Computed values

Calculations on Ru on the Al sublattice at the Σ5 (310)[001] symmetric tilt GB of Cu3Au-type Al3Sc (one solute per 1.06 nm² of boundary area) with DFT (PBEsol) (remark: not checked against measurements) yield a minimum segregation energy over all sites, relative to a substitutional site in bulk Al3Sc (negative if bound) of -1.51 eV.
Calculations on SrTiO3 (perovskite, 8 f.u. cell, 1 Ga in place of Ti, 1 F in place of O) (lowest in energy of the configurations tested, no applied stress, space group Pm, referred to pseudocubic axes a ≤ b ≤ c) with PBEsol on r²SCAN+rVV10 geometries (remark: this method missed its lab check; its symmetry isn't settled) yield an optical relative permittivity parallel to a of 5.85, a high-frequency dielectric constant along b of 5.87 and a high-frequency dielectric constant along c of 5.58.
Calculations on H interstitial in 1:3:2 (In:Ga:Zn) amorphous In-Ga-Zn oxide (168-atom model no. 5, EF = E_CBM, chemical potential from ½H2) with HISS (remark: a learned potential made the glass; not checked against measurements) yield a ΔEf of the most stable configuration among the sites, q = +1 of -0.45 eV and a lowest formation energy over sites at charge -1, considering only hydride configurations at -1 of 0.26 eV.
Calculations on the gas-phase dissociative ionization e⁻ + Mo(CO)3(PMe3) → Mo(CO)3 + PMe3⁺ + 2 e⁻ with PBE0-D3(BJ)//ωB97X-D3(BJ) (remark: not checked against measurements) yield a thermochemical reaction threshold ΔE(0 K) of 9.43 eV.